## α-cristobalite SiO2(101) surface with 4.9 single silanol groups/nm², reaction O-TaCl4* + H2 → O-TaHCl3* + HCl (co-reactant's ligand exchange; following O-H* + TaCl5 → O-TaCl4* + HCl; the grafted Ta is bonded to one O and one OH of the surface), 1.63 nm² supercell
RPBE//r²SCAN+rVV10 results
remark: r2SCAN+rVV10 missed its lab check on barriers
activation energy from the adsorbed state: 1.16 eV
relative energy of the TS (separated reactants = 0): 1.13 eV
reverse barrier from the adsorbed products: 0.28 eV
largest energy rise from any state to any later state along the reaction coordinate, including product desorption: 1.16 eV